{"compound": "Ag₇TaO₆", "space_group": "R3, #146", "method": "r2SCAN+D3(BJ)", "hole eff. mass (directional harmonic avg.) [m₀]": 1.667}
{"compound": "Ge₂CdS₂Te", "space_group": "P3m1, #156", "method": "r²SCAN", "hole eff. mass (directional harmonic avg.) [m₀]": 0.347, "C11 [GPa]": 82.22, "C12 [GPa]": 34.07, "C13 [GPa]": 10.68, "C33 [GPa]": 28.57}
{"compound": "Cs₄H₄S₂TeSe", "space_group": "Cm, #8", "method": "r2SCAN+D3(BJ)", "remark": "doubtful", "hole eff. mass (directional harmonic avg.) [m₀]": 1.135}
{"compound": "Ga2Si2O7", "space_group": "C2/m", "method": "r²SCAN", "hole eff. mass (directional harmonic avg.) [m₀]": 1.622}